DFT results

monoclinic KNa<sub>2</sub>Sc<sub>3</sub>Se<sub>6</sub> (space group Cm, monoclinic) by MACE-MPA-0+D3(BJ) (machine-learned potential) → Hill-averaged shear modulus G<sub>H</sub> 24.62 GPa, Young's modulus (Voigt–Reuss–Hill average) 62.43 GPa, highest Γ-point phonon frequency of the simulation cell 282.9 1/cm, ΔE<sub>mix</sub> vs. R3m KScSe<sub>2</sub> and R3m NaScSe<sub>2</sub> 13.98 meV atom⁻¹, Poisson's ratio ν<sub>H</sub> in the Hill approximation 0.268, longitudinal sound speed in the polycrystalline material 4.390 km s⁻¹
In5P4Sb (space group Cm) by DFT-HSE06 → calculated minimum direct band gap 0.737 eV